{"formula": "BLiSe2(11-20) surface", "sg": "P3m1, No. 156", "case": "thickness t = 5.3 Å", "xc": "HSE06@PBE", "computed band-gap energy [eV]": 2.05}
{"formula": "O8ScTa2Y", "sg": "P2, No. 3", "xc": "B3LYP", "computed band-gap energy [eV]": 6.08}
{"formula": "AsGa2InP2(100) surface", "sg": "Imm2, No. 44", "case": "thickness t = 8.1 Å", "xc": "HSE06@PBE", "computed band-gap energy [eV]": 1.92}
{"formula": "AlBAs2", "sg": "R3m", "xc": "HSE06@PBE", "computed band-gap energy [eV]": 1.19}
{"formula": "Cl2CsO6Rb", "sg": "R3m, No. 160", "xc": "GW (G0W0@PBEsol)", "computed band-gap energy [eV]": 8.42}
{"formula": "Ag2LiZn", "sg": "P4/mmm, No. 123", "xc": "r²SCAN", "computed band-gap energy [eV]": 0.00}
{"formula": "Al2AsInP2", "sg": "P3m1, No. 156", "xc": "HSEsol", "computed band-gap energy [eV]": 1.98}
{"formula": "Al2Ga(100) surface", "sg": "C2/m, No. 12", "case": "thickness t = 21.0 Å", "xc": "GGA-PBEsol", "computed band-gap energy [eV]": 0.00}